DFT results

An aluminum atom occupying a germanium lattice site (Al_Ge) (site 3 of 3) in Rh4Ge3Si (space group No. 6) (1/12 substitution) was studied in r²SCAN, where its unit-cell parameter a equals 5.676 Å, its cell length b equals 3.172 Å, its c-axis length equals 6.499 Å, its average distance from the dopant site to its 8 nearest neighbors equals 2.605 Å and its volume change per atom equals -0.624 %.